Formula; Symmetry; Case; Functional; Remark; Result; experimental value
Pd2AuHg; No. 225; -; DFT-r2SCAN; -; "volumetric mass density 15.01 g/cc; E_hull (compound itself excluded from the hull) -15 meV atom⁻¹; atomisation energy per atom 3.21 eV per atom; DOS at EF 0.30 per eV per atom"; -
K3BiO3; P213; -; DD-r2SCANH with spin-orbit coupling; -; smallest vertical gap relative to the band gap Eg, both from DD-r2SCANH 0.02 eV; -
LaCr2Si2C; No. 123; -; DFT-r2SCAN; -; "volumetric mass density 5.74 g/cc; E_hull (compound itself excluded from the hull) 26 meV atom⁻¹; atomisation energy per atom 5.06 eV per atom; DOS at EF 0.45 per eV per atom"; -
ν-DyBO3; -; gap: HSE06, wavelength: 589, thickness: 500; r2SCAN with independent particles and HSE06's gap, at 589 nm; 4f levels left out; "n at 589 nm (for ħω < direct Eg) 1.817; birefringence Δn at 589 nm for a photon energy below the direct gap 0.101"; -
Ca2Zr3O8; No. 12; -; DFT-r2SCAN; -; "lattice contribution to the thermal conductivity along a at 600 K (Boltzmann transport, r2SCAN functional) 2.54 W/(m·K); lattice thermal conductivity along the b axis at 600 K (BTE, r2SCAN) 3.57 W/(m·K); r2SCAN BTE lattice thermal conductivity along c at 600 K 3.78 W/(m·K); Λ50 at 600 K (phonon BTE, r2SCAN) 18.8 nm; mean κ_lat at 600 K with no phonon–isotope scattering (r2SCAN phonon BTE) 3.26 W/(m·K); relative weight of four-phonon processes in the scattering of heat-conducting phonons at 600 K (r2SCAN Boltzmann transport) 7.9 %"; -
NbRhSb; No. 62; (101)-oriented surface; DFT-r2SCAN; -; surface formation energy 1.19 J m-2; -
GaN; -; -; r2SCAN+rVV10; -; static relative permittivity 9.8; static permittivity 9 (300 K)
ordered ZnSe0.2S0.8; No. 119; (001)-oriented surface; DFT-r2SCAN; -; surface formation energy 0.71 J m-2; -
BaRh2Zn3; No. 63; -; r2SCAN with the coupling to phonons; -; r2SCAN electronic specific heat coefficient γ, including any spin-orbit correction 7.31 mJ/(mol K²); -
LiMg3Hg; Cmcm; -; DFT-r2SCAN; -; "volumetric mass density 4.75 g/cc; E_hull (compound itself excluded from the hull) 19 meV atom⁻¹; atomisation energy per atom 1.65 eV per atom; DOS at EF 0.22 per eV per atom"; -
Al2Te2Se; Cc; -; r2SCAN+rVV10; -; E_f -0.67 eV per atom; -
Sr2Rh12Si7; No. 174; (21-31)-oriented surface; DFT-r2SCAN; -; surface formation energy 1.79 J m-2; -
Sc2Ni3; No. 64; -; r2SCAN, Reuss's bound at 300 K; -; BR (300 K, r2SCAN) 123.3 GPa; -
Th2O(PO4)2; Cmce; -; DFT-r2SCAN; -; bulk modulus B 132 GPa; -
MgHf3N4; No. 12; -; DFT-r2SCAN; -; "shear modulus μ 178 GPa; Young's modulus E 430 GPa"; -
BeAl2SiN4; No. 121; -; a fit to the RPA's screening (on r2SCAN's bands); -; screening parameter μ 1.44 Å⁻¹; -
K2Mg5Sn3; No. 139; -; DFT-r2SCAN; only rough, in a semimetal; middle principal plasma frequency normalised by the highest 1; -
LaAu2AlGe; P4/nmm; -; HSE06 with spin-orbit coupling; -; "k-space distance between the Weyl points nearest EF (HSE06) 0.00 Å⁻¹; log10 of the conduction electron concentration in cm⁻³ at 300 K (HSE06) 21.77"; -
Dy3TlS; No. 62; -; r2SCAN+rVV10; "4f moments left out; the magnetic order is undecided"; "maximum atomic magnetic moment μ_max 0.08 μB; saturation magnetization 0.07 T; abs((N_↑ − N_↓)/(N_↑ + N_↓)) at EF 11 %"; -
Ga2TeSe2; No. 109; -; a fit to the RPA's screening (on r2SCAN's bands); -; screening parameter μ 1.16 Å⁻¹; -
MgPo; No. 216; -; DFT-r2SCAN; -; E_f -0.77 eV per atom; -
Ti3Al2O; No. 213; -; Boltzmann equation in r2SCAN; -; "r2SCAN BTE coherent share of κ_lat at 300 K 2.00 %; average relative linewidth ⟨Γ/ω⟩ at 300 K from the r2SCAN phonon Boltzmann equation 0.40 %"; -
Ba2OTe; No. 129; -; DFT-r2SCAN; -; E_f -2.49 eV per atom; -
Y4NiAg; No. 216; -; DFT-r2SCAN; -; E_f -0.25 eV per atom; -
sulvanite-type Cu3TaTe4; -; -; r2SCAN+rVV10; -; "maximum electromechanical coupling coefficient k_t² 0.2 %; maximum longitudinal piezoelectric strain coefficient 2.1 pC/N; piezoelectric coefficient e33 along the direction of its maximum 0.11 C/m2; largest thin-film transverse piezoelectric coefficient e31,f 0.10 C/m2; largest g33 over all crystal orientations 26.3 mV m/N; maximum piezoelectric energy-harvesting FOM (e31,f)²/(ε_0ε_r) 0.1 GPa"; -
Li3VCl6; C2; -; r2SCAN with the gap of HSE06, with independent particles; -; "extinction coefficient κ of the film at a wavelength of 193 nm 0.28; film refractive index at 193 nm 2.17"; -
Ni3Sn-type MoRh3; -; -; DFT-r2SCAN; -; "volumetric mass density 12.00 g/cc; E_hull (compound itself excluded from the hull) -45 meV atom⁻¹; atomisation energy per atom 5.75 eV per atom; DOS at EF 0.84 per eV per atom"; -
Ni3Cu5; Cmmm; (010) surface; DFT-r2SCAN; -; surface formation energy 2.02 J m-2; -
SrYScTe4; No. 10; -; DFT-HSE06; -; computed band gap Eg 1.08 eV; -
Ag2ZnSiSe4; I-4; -; r2SCANh; -; static relative permittivity 9.2; -
alpha-Sb2Te3; -; -; r2SCAN+rVV10 with the gap of HSE06, with independent particles; -; "extinction coefficient κ of the film at a wavelength of 193 nm 1.21; film refractive index at 193 nm 1.27"; -
Ga4SnSe7; Pc; -; DFT-HSE06; -; computed Eg^dir 2.72 eV; band gap 2.55 eV (monoclinic, single crystal)